{"compound": "one additional F atom incorporated in an amorphous Hf₄₁Si₁₁N₄₈ matrix", "system": "in one cell, at the highest saddle of the easiest endless path, with nearby atoms Hf 2.12, Hf 2.12, Hf 2.20, N 2.40 Å away, without zero-point energy", "method": "r2SCAN meta-GGA", "remark": "not checked against measurements; a most stable site has a host atom moved to another place, and a lower one may have been missed; for H in metallic glasses such barriers are mostly above the measured ones; a learned potential made the glass", "activation energy of the diffusion coefficient [eV]": 2.43}
{"compound": "one additional B atom incorporated in an amorphous Ti₃₇Al₂₇C₃₆ matrix", "system": "in one cell, at the highest saddle of the easiest endless path, with nearby atoms Al 2.06, Al 2.10, Ti 2.20, Al 2.31 Å away, without zero-point energy", "method": "RPBE on rescaled r2SCAN geometries", "remark": "not checked against measurements; a most stable site has a host atom moved to another place, and a lower one may have been missed; for H in metallic glasses such barriers are mostly above the measured ones; a learned potential made the glass", "activation energy of the diffusion coefficient [eV]": 2.32}
{"compound": "an extra N atom in amorphous W64B20N16", "system": "in one cell, at the highest saddle of the easiest endless path, with nearby atoms B 1.41, W 2.02, W 2.06 Å away, without zero-point energy", "method": "r2SCAN meta-GGA", "remark": "not checked against measurements; a site's energy may be too low, if the glass itself settled; a most stable site has a host atom moved to another place, and a lower one may have been missed; exchange with the host's own atoms wasn't searched, and may be easier; for H in metallic glasses such barriers are mostly above the measured ones; a learned potential made the glass", "activation energy of the diffusion coefficient [eV]": 2.71}
{"compound": "an extra C atom in amorphous Ta50N32O18", "system": "in one cell, at the highest saddle of the easiest endless path, with nearby atoms N 1.46, Ta 2.15, Ta 2.17, Ta 2.26, Ta 2.27, Ta 2.60 Å away, without zero-point energy", "method": "r2SCAN meta-GGA", "remark": "not checked against measurements; a most stable site has a host atom moved to another place, and a lower one may have been missed; for H in metallic glasses such barriers are mostly above the measured ones; a learned potential made the glass", "activation energy of the diffusion coefficient [eV]": 4.03}
{"compound": "one additional N atom incorporated in an amorphous Ta₅₀N₃₂O₁₈ matrix", "system": "in one cell, at the highest saddle of the easiest endless path, with nearby atoms Ta 1.95, Ta 1.96, Ta 2.02, Ta 2.15 Å away, without zero-point energy", "method": "PBEsol on rescaled r2SCAN geometries", "remark": "not checked against measurements; a site's energy may be too low, if the glass itself settled; a most stable site has a host atom moved to another place, and a lower one may have been missed; exchange with the host's own atoms wasn't searched, and may be easier; for H in metallic glasses such barriers are mostly above the measured ones; a learned potential made the glass", "activation energy of the diffusion coefficient [eV]": 2.91}
{"compound": "one additional O atom incorporated in an amorphous WN matrix", "system": "in one cell, at the highest saddle of the easiest endless path, with nearby atoms W 2.02, W 2.10, W 2.16, W 2.28 Å away, without zero-point energy", "method": "PBEsol on rescaled r2SCAN geometries", "remark": "not checked against measurements; one hop may have a higher saddle; an unconverged hop may be higher; for H in metallic glasses such barriers are mostly above the measured ones; a learned potential made the glass", "activation energy of the diffusion coefficient [eV]": 2.43}
{"compound": "one additional N atom incorporated in an amorphous TaC matrix", "system": "in one cell, at the highest saddle of the easiest endless path, with nearby atoms C 1.46, Ta 1.93, Ta 1.96, Ta 2.46 Å away, without zero-point energy", "method": "RPBE on rescaled r2SCAN geometries", "remark": "not checked against measurements; a site's energy may be too low, if the glass itself settled; a most stable site has a host atom moved to another place, and a lower one may have been missed; for H in metallic glasses such barriers are mostly above the measured ones; a learned potential made the glass", "activation energy of the diffusion coefficient [eV]": 3.69}
{"compound": "one additional N atom incorporated in an amorphous Ta₅₀C₂₅N₂₅ matrix", "system": "mean over cells, without zero-point energy", "method": "RPBE on rescaled r2SCAN geometries", "remark": "not checked against measurements; a most stable site has a host atom moved to another place, and a lower one may have been missed; a cell of the glass isn't fully settled; the settled glass's own saddles weren't calculated, which makes the barrier unsure; leaves out a cell with no converged saddle; exchange with the host's own atoms wasn't searched, and may be easier; for H in metallic glasses such barriers are mostly above the measured ones; a learned potential made the glass", "activation energy of the diffusion coefficient [eV]": 3.06}
{"compound": "one additional F atom incorporated in an amorphous W₆₄B₂₀N₁₆ matrix", "system": "in one cell, at the highest saddle of the easiest endless path, with nearby atoms W 2.02, W 2.07, W 2.31, W 2.41 Å away, without zero-point energy", "method": "RPBE on rescaled r2SCAN geometries", "remark": "not checked against measurements; a cell of the glass isn't fully settled; the settled glass's own saddles weren't calculated, which makes the barrier unsure; a most stable site has a host atom moved to another place, and a lower one may have been missed; an unconverged hop may be higher; for H in metallic glasses such barriers are mostly above the measured ones; a learned potential made the glass", "activation energy of the diffusion coefficient [eV]": 2.74}
{"compound": "an extra O atom in amorphous W39Si23N38", "system": "in one cell, at the highest saddle of the easiest endless path, with nearby atoms Si 1.70, Si 1.81, N 2.34 Å away, without zero-point energy", "method": "PBEsol on rescaled r2SCAN geometries", "remark": "not checked against measurements; a most stable site has a host atom moved to another place, and a lower one may have been missed; for H in metallic glasses such barriers are mostly above the measured ones; a learned potential made the glass", "activation energy of the diffusion coefficient [eV]": 2.74}
{"compound": "one additional F atom incorporated in an amorphous Ru₇₂B₂₈ matrix", "system": "mean over cells, without zero-point energy", "method": "r2SCAN meta-GGA", "remark": "not checked against measurements; a most stable site has a host atom moved to another place, and a lower one may have been missed; a site's energy may be too low, if the glass itself settled; for H in metallic glasses such barriers are mostly above the measured ones; a learned potential made the glass", "activation energy of the diffusion coefficient [eV]": 2.27}
{"compound": "one additional Br atom incorporated in an amorphous Ti₄₂Si₈N₅₀ matrix", "system": "in one cell, at the highest saddle of the easiest endless path, with nearby atoms Ti 2.33, Si 2.39, Ti 2.49, Ti 2.55, N 2.60, N 2.65, N 2.66 Å away, without zero-point energy", "method": "RPBE on rescaled r2SCAN geometries", "remark": "not checked against measurements; the glass itself settled at a site, which makes this unsure; a most stable site has a host atom moved to another place, and a lower one may have been missed; an unconverged hop may be higher; for H in metallic glasses such barriers are mostly above the measured ones; a learned potential made the glass", "activation energy of the diffusion coefficient [eV]": 4.40}
{"compound": "an extra F atom in amorphous Ti42C17N41", "system": "in one cell, at the highest saddle of the easiest endless path, with nearby atoms Ti 2.05, Ti 2.13, Ti 2.28, Ti 2.36 Å away, without zero-point energy", "method": "PBEsol on rescaled r2SCAN geometries", "remark": "not checked against measurements; the glass itself settled at a site, which makes this unsure; a most stable site has a host atom moved to another place, and a lower one may have been missed; for H in metallic glasses such barriers are mostly above the measured ones; a learned potential made the glass", "activation energy of the diffusion coefficient [eV]": 2.21}
{"compound": "one additional O atom incorporated in an amorphous W₆₄B₂₀N₁₆ matrix", "system": "in one cell, at the highest saddle of the easiest endless path, with nearby atoms W 1.97, W 2.03, W 2.18 Å away, without zero-point energy", "method": "RPBE on rescaled r2SCAN geometries", "remark": "not checked against measurements; a most stable site has a host atom moved to another place, and a lower one may have been missed; an unconverged hop may be higher; for H in metallic glasses such barriers are mostly above the measured ones; a learned potential made the glass", "activation energy of the diffusion coefficient [eV]": 1.97}
{"compound": "an extra Ar atom in amorphous MoN", "system": "mean over cells, without zero-point energy", "method": "r2SCAN meta-GGA", "remark": "not checked against measurements; the glass itself settled at a site, which makes this unsure; a saddle's energy may be too low, if the glass itself settled; a most stable site has a host atom moved to another place, and a lower one may have been missed; leaves out a cell with no converged saddle; for H in metallic glasses such barriers are mostly above the measured ones; a learned potential made the glass", "activation energy of the diffusion coefficient [eV]": 5.06}
{"compound": "one additional Cl atom incorporated in an amorphous Ta₄N₅ matrix", "system": "in one cell, at the highest saddle of the easiest endless path, with nearby atoms Ta 2.36, N 2.38, N 2.43, N 2.52, N 2.52, Ta 2.58, Ta 2.63, Ta 2.99 Å away, without zero-point energy", "method": "r2SCAN meta-GGA", "remark": "not checked against measurements; a most stable site has a host atom moved to another place, and a lower one may have been missed; for H in metallic glasses such barriers are mostly above the measured ones; a learned potential made the glass", "activation energy of the diffusion coefficient [eV]": 4.65}